Computed values

Formula  Space group  Functional  Remark  E$_f$ [eV atom⁻¹]
Sr2Zn3O5  Immm  r2SCAN meta-GGA  -  -2.10
ZnMg$_3$CdO$_5$  P1  DFT-LDA  doubtful: it includes the strain energy of another functional's geometry  -2.36
Ba4CaAg  P4/mmm  r²SCAN+SOC  doubtful: it includes the strain energy of another functional's geometry  -0.06
BiCa$_2$F  P4/nmm  r²SCAN+D3(BJ)-ATM+SOC  -  -2.21
AuLaO$_3$  P2$_1$/m  DFT (PBEsol)  -  -1.94
α′-Ag3In  Pm-3m  DFT (PBEsol)  -  -0.06
InBi$_2$S$_4$I  C2/m  MACE-MPA-0 (machine-learned potential)  -  -0.47
Sn$_4$GeS$_4$Se$_6$  Cm  r²SCAN+D3(BJ)-ATM  -  -0.43
TlThTe$_2$Br  P2$_1$/m  r²SCAN+SOC  -  -1.28
Rb$_4$K$_8$SbAsBi$_2$  Imm2  HSE06 hybrid DFT  -  -0.38
Rb$_2$TeSe$_2$  Cmc2$_1$  SG4  -  -0.78
Ni$_3$Ru$_5$  P-6m2  HSE06 hybrid DFT  doubtful: it includes the strain energy of another functional's geometry  0.22
Ba4SeSTe2  Pmm2, #25  r2SCAN meta-GGA  -  -2.24
RhPd3As8  R-3  DFT-LDA  doubtful: it includes the strain energy of another functional's geometry  -0.39
CuCoO$_3$  R-3  DFT (PBEsol)  -  -0.85
InGa5NP4As  R3  r²SCAN+D3(BJ)-ATM  -  -0.41